r2SCAN+rVV10 predicts that cubic K₃AlF₆ has a theoretical band gap of 7.43 eV. r2SCAN gives Sr3NiO5 (I4/mcm) a theoretical band gap of 0.00 eV. r2SCAN+D4 gives P₂BrCl₇ (P2₁) a theoretical band gap of 2.78 eV. HSEsol predicts that Li₂AuSb (C2/c) has a theoretical band gap of 0.00 eV.